DFT (r2SCAN) predicts that Mn_Ru (site 4 of 4) in Ru7Rh in P-6m2 (14.3% Mn doping) has a lattice constant a of 2.689 Å, a lattice constant c of 16.91 Å, a mean distance from the doped site to its 12 nearest neighbours of 2.606 Å and a change in volume per atom of -2.525 %.

DFT (r2SCAN) predicts that Zr2CoAl8 in P4/mmm has a lattice constant a of 4.092 Å and a lattice constant c of 10.74 Å.